Computed values

the gas-phase protolysis W(CH3O)F5 + CH3OH → W(CH3O)2F4 + HF; ωB97X-D3(BJ); d(W–O) of the new bond in the first product 1.84 Å; Mayer's bond order for the new tungsten-oxygen bond in the first-listed product 1.25; Hirshfeld atomic charge of tungsten in product 1 0.91 e; newly formed H–F bond distance in product 2 0.93 Å; Mayer bond index for the H-F bond formed in the second product 0.97
zinc-blende GaAs, O_{As}-Te_{As}, charge +1, spin 1/2, about C1 symmetry, nucleus: Ga with 4 As at 2.45 Å, 4.05 Å from the atom with the most spin, the lower in isotropic coupling's size of 2 such; r2SCAN on HSE06 geometries (remark: this charge is never the stable one); net spin within the atom's Voronoi cell 0.024 electrons